DFT results

Crystal  System  Functional  Remark  ²⁹Si principal hyperfine coupling constant (smallest in magnitude) [MHz]  Intermediate-magnitude principal value of the ²⁹Si hyperfine tensor [MHz]  ²⁹Si principal hyperfine coupling constant of largest magnitude [MHz]
silicon  carbon-zinc pair (C(Si)–Zn(Si)), charge -1, spin 1/2, about Cs symmetry, nucleus: Si with 3 Si at 2.34 to 2.36 Å and 1 Zn at 2.42 Å, 3.78 Å from the atom with the most spin  DFT-HSE06  rough, as it's sensitive to the k-mesh; the isotropic part lacks core polarization  9.24  11.1  11.5